First-principles data

GeSi5 [#164] (uniaxial [0001] strain of +2%) was studied in PBEsol, where its lowest ω_opt(Γ) (< 0 if imaginary) equals 54.93 cm⁻¹.
Pb6SSe4Te [#156] ((0001) plane strained biaxially by +2.4%) was studied in r²SCAN, where its theoretical bandgap equals 0.51 eV.
ZrSnSi2O8 [#82] (+3% biaxial strain in (001), no Poisson relaxation) was studied in mBJ, where its conduction-band effective mass equals 0.58 m₀.
Within r²SCAN+rVV10, HfSi4C3Ge2 [#44] is found to have a volume of 14.5 Å3/atom.
BaZn2As2 [#164] ((0001) plane strained biaxially by +1%) was studied in r²SCAN-L, where its energy at which optical absorption first reaches 10 per micrometre equals 1.611 eV, its optical reflectivity at a wavelength of 589 nm equals 41.52 %, its index of refraction n for 589 nm light equals 3.997, its 589 nm extinction coefficient equals 1.540, its index of refraction n for 193 nm light equals 1.042 and its 193 nm extinction coefficient equals 2.195.
SrBi2O6 [#162] (2.5 GPa) was studied in MS-PBEl, where its conduction-band effective mass equals 0.42 m₀.
Ba2FeTaO6 [#123] (P4/mmm ordering, 33% unlike pairs) was studied in r²SCAN, where its lattice parameter along the a axis equals 4.027 Å, its c-axis length equals 8.314 Å, its D_calc equals 7.481 g/cm^3 and its average nearest-neighbour interatomic distance equals 2.148 Å.
BaOsF6 [R-3m] (at 2.5 GPa) was studied in rMS-RPBEl, where its total magnetic moment per atom equals 0.25 μB per atom.
AgCo4 [#87] ((001) plane strained biaxially by -1.5%) was studied in EAM (force field), where its strain energy equals 1.716 meV atom⁻¹ and its average in-plane stress (tensile positive) equals -1.532 GPa.
Within r²SCAN+D3(BJ), CuGaCl4 [#2] is found to have a conduction-band effective mass of 0.49 m₀.
YSe [#225] (using the YS cell parameters) was studied in HSE06, where its mean density of states in a window of roughly ±0.2 eV centred on E_F equals 0.365 states/eV per atom and its average electron speed at the Fermi level equals 11.36 10⁵ m/s.
Within RPA@r²SCAN, ScHfNi4Al2 [#187] is found to have an E_form of -0.57 eV/atom.
Within PBEsol+DMFT, Sc3Zr3MnSb2 [#189] is found to have a max. long-lived d moment (PM state) of 0.659 μB, a maximum equal-time d-shell moment of 2.084 μB and a quasiparticle mass enhancement of 1.137.
Within PBEsol, Nb4Mo3Ni2 [#164] (uniaxial [1-100] strain of -2.25%) is found to have a mean density of states in a window of roughly ±0.2 eV centred on E_F of 1.070 states/eV per atom, a strain energy of 4.226 meV atom⁻¹ and a stress along the uniaxial loading direction (positive for tension) of -4.033 GPa.
Within WC, PtNi [#166] (non-spin-polarized) (remark: doubtful: it includes the strain energy of another functional's geometry) is found to have an E − E(FM start) of 50.37 meV per Ni atom.
Within r²SCAN, anatase-type ZrO2 [I41/amd] is found to have a theoretical bandgap of 4.49 eV. In experiments on ZrO2 (phase not stated), the band gap is 5.8 eV (gate oxide).
Within r²SCAN+rVV10, La2NiVO6 [#148] (4.5 GPa) (remark: doubtful: the run may have ended in a false, metastable or unconverged electronic or spin state) is found to have a mean density of states in a window of roughly ±0.2 eV centred on E_F of 0.464 states/eV per atom and a spin polarization near the Fermi level of -100 %.
Hf2Ge [#140] ((110) plane strained biaxially by +0.8%) was studied in WC (remark: doubtful), where its mean density of states in a window of roughly ±0.2 eV centred on E_F equals 0.419 states/eV per atom.
Within r²SCAN, MoRhCu4 [F-43m] is found to have a mean density of states in a window of roughly ±0.2 eV centred on E_F of 0.786 states/eV per atom.
WTiSn2Se8 [#12] ((001) plane strained biaxially by -1%) was studied in r²SCAN, where its longest Sn–neighbour distance in the first coordination sphere equals 2.742 Å and its out-of-plane strain ε_⊥ for the (001) orientation equals 0.470 %.
Within HSE06, ZrMnCoSn [#216] is found to have a lowest ω_opt(Γ) (< 0 if imaginary) of 201.1 cm⁻¹.
Within r²SCAN-L, TiW5Ge2 [#115] (12 GPa) is found to have a mean density of states in a window of roughly ±0.2 eV centred on E_F of 0.410 states/eV per atom.
Within r²SCAN+rVV10, Au4AgGa [#65] is found to have a volume of 16.9 Å3/atom.
Within PBEsol, SrZnGe2O6 [R-3] is found to have a conduction-band effective mass of 0.36 m₀.
Within MACE-MPA-0 (machine-learned potential), Co2WGe3 [#115] is found to have a volume of 15.2 Å3/atom.
Within PET-MAD-S 1.6 (machine-learned potential), Pb4CdSe5 [#166] (remark: without LO-TO splitting) is found to have a maximum zone-center phonon frequency (no LO-TO splitting) of 165 cm⁻¹.
Within r²SCAN+D4, C4H3P3 [#7] is found to have a volume of 15.6 Å3/atom.
Within rev-vdW-DF2, Sn3Zr2SSe9 [#156] is found to have a theoretical E_g (direct) of 0.703 eV.
Within r²SCAN, CaSr2RhO5 [#71] is found to have an E_form of -2.33 eV/atom.
PbSiAs2 [#122] was studied in vdW-DF-cx, where its E_form equals 0.04 eV/atom.
Within PBEsol, CoRhNiAg [#35] (using the RuRhNiAg cell parameters) is found to have a theoretical bandgap of 0.00 eV.
Within PBEsol, PdNi [#63] (antiferromagnetic order between adjacent (100) planes) is found to have a mean density of states in a window of roughly ±0.4 eV centred on E_F of 1.889 states/eV per atom, a maximum local spin moment of 0.701 μB and an E − E(FM start) of 41.88 meV per Ni atom.